Task: estimate the r2SCAN ΔSCF on r2SCAN+rVV10 geometries result for a Si atom (in Cl2HSi; bonded to H and 2 Cl, and to O of the surface) of the adsorbed product of the step O-H* + SiHCl3 → O-SiHCl2* + HCl on α-Al2O3 (0001) (hydroxylated, bridging OH: 15.3 nm⁻²) (areal coverage of 0.73 per square nanometer) (remark: its lab check passed, but had no case like this; the product may have lower forms).
Answer: core-level Si 2p3/2 binding energy (from the vacuum level of the adsorbate-free surface, calibrated to one measured line) 106.77 eV